Simulation summary

MnP₄Rh in P2/m, (110) surface, 7.3 Å thick layer by LDA (remark: doubtful) → DOS within ~0.2 eV of E_F 0.680 states/eV per atom
Ga₅InTe₆ in Cm, 2D form, N = 2 layers by r2SCAN+D3(BJ) → electron affinity (EA) 3.9 eV
GeSiTaZr in Pmmm by PBEsol → DOS within ~0.4 eV of E_F 0.505 states/eV per atom
Ga₆SSe₃Te₂ in P321 by PBE+D3(BJ) → formation energy per atom -0.5 eV/atom
B₂CNi₂Pr in I4/mmm, (100) surface, 7.2 Å thick layer by PBEsol → DOS within ~0.2 eV of E_F 1.506 states/eV per atom, DOS spin polarization near E_F 72.76 %, maximum local spin moment 2.079 μ_B
CdPbTe₂ in R-3m by PBEsol → formation energy per atom -0.3 eV/atom
CsICl₂ (cesium dichloroiodate) in R-3m, (11-20) surface, 15.0 Å thick layer by HSE06@PBE → electron affinity (EA) 3.2 eV
InGaZnO₄ (indium gallium zinc oxide) in R3m, neutral indium vacancy (V_{In}), 28-atom supercell, elemental reference states by PBEsol → energy of formation 8.7 eV